DFT results

[PBEsol] monoclinic Mg2Si2P3As (C2): E_form = -0.4 eV atom⁻¹
[HSE06] CuAl2-type NiTa2 (I4/mcm): E_form = -0.2 eV atom⁻¹